Computed values

r2SCAN+rVV10 run on clean (100) surface of copper, Si atom (in Cl5Si2; bonded to 2 Cl and Si, and to 2 Cu of the surface) of reacted Si2Cl6 (split into Cl5Si2 (on Cu) and Cl (on Cu)), coverage 0.99 per nm² (remark: other products may be lower) finished: shortest bond length Si-Cl = 2.09 Å, longest bond length Si-Cl = 2.17 Å, bond length Si-Si = 2.38 Å, shortest bond length Si-Cu (to the surface) = 2.32 Å, longest bond length Si-Cu (to the surface) = 2.40 Å, height above the adsorbate-free surface's top heavy atom = 2.0 Å
r2SCAN+rVV10 run on bare diamond(100), with symmetric dimers (2×1), Si atom (in Cl3Si; bonded to 3 Cl, and to C of the surface) of reacted SiCl4 (split into Cl3Si (on C) and Cl (on C)), coverage 0.99 per nm² (remark: other products may be lower) finished: shortest bond length Si-Cl = 2.03 Å, longest bond length Si-Cl = 2.04 Å, bond length Si-C (to the surface) = 1.95 Å, height above the adsorbate-free surface's top heavy atom = 2.0 Å